Simulation summary

[rMS-RPBEl] Pt2BiSb in P-6m2, #187, neutral Va_Bi, 32-atom cell, μ_i = μ_i(pure element) (remark: doubtful: it includes the strain energy of another functional's geometry): formation energy = 2.10 eV
[DFT-HSE06] Pd5CuGa6 in C2/m, #12, neutral Va_Pd (site 2 of 3), 36-atom cell, μ_i = μ_i(pure element) (remark: doubtful: it includes the strain energy of another functional's geometry): formation energy = 1.21 eV
[DFT-PBEsol] Zr2N2O in C2/m, neutral Zr vacancy (6-fold site), 30-atom cell, from the pure elements (remark: doubtful): formation energy = 12.01 eV
[optB88-vdW] CdZnSeTe in I212121, #24, neutral Zn_Cd (site 2 of 2), 32-atom cell, μ_i = μ_i(pure element) (remark: doubtful: it includes the strain energy of another functional's geometry): formation energy = -0.22 eV
[DFT-PBEsol] NiAs-type AlP in P63/mmc, neutral H interstitial, 48-atom cell, P-rich: formation energy = 0.74 eV
[MACE-MPA-0 (machine-learned potential)] Sn4Ge3Si5 in Pmm2, #25, neutral Ge_Sn (site 2 of 4), 24-atom cell, μ_i = μ_i(pure element): formation energy = -0.13 eV
[r2SCAN+SOC] Zr3Pd2Zn in P4mm, neutral Pd vacancy (14-fold site), 24-atom cell, from the pure elements: formation energy = 2.15 eV
[DFT-PBEsol] NaSnGaF6 in P312, #149, neutral F_i, 27-atom cell, μ_i = μ_i(pure element): formation energy = -1.07 eV
[MS-PBEl] MgPt4PdSb in P4/mmm, neutral Sb-on-Pt antisite, 28-atom cell, from the pure elements (remark: doubtful: it includes the strain energy of another functional's geometry): formation energy = 0.63 eV
[DFT-r2SCAN] lithium gallate (LiGaO2) in I-42d, #122, neutral Va_Li, 32-atom cell, μ_i = μ_i(pure element): formation energy = 5.60 eV
[DFT-r2SCAN] SnGe7SeTe7 in P1, #1, neutral Va_Ge (site 6 of 7), 32-atom cell, μ_i = μ_i(pure element) (remark: doubtful: it includes the strain energy of another functional's geometry): formation energy = 0.10 eV
[DFT-PBEsol] Ba6RhPd in C2/m, neutral Pd vacancy, 32-atom cell, from the pure elements: formation energy = 1.00 eV
[PET-MAD-S 1.6 (machine-learned potential)] Y4Ir7Ge6 in Im-3m, #229, neutral Y_Ir (4-fold site), 34-atom cell, μ_i = μ_i(pure element): formation energy = 2.01 eV
[DFT (LDA)] Ga3NAs2 in C2221, neutral Ga vacancy (next to 1 N), 24-atom cell, from the pure elements (remark: doubtful: it includes the strain energy of another functional's geometry): formation energy = 2.77 eV
[r2SCAN+D3(BJ)] SrRh2Sn2 in P4/nmm, #129, neutral Rh_Sn (4-fold site), 30-atom cell, μ_i = μ_i(pure element): formation energy = 1.41 eV
[AM05] K2NaGaI4 in P2/m, #10, neutral Va_I (next to 2 Ga, 3 K and 1 Na), 32-atom cell, μ_i = μ_i(pure element) (remark: doubtful: it includes the strain energy of another functional's geometry): formation energy = 3.02 eV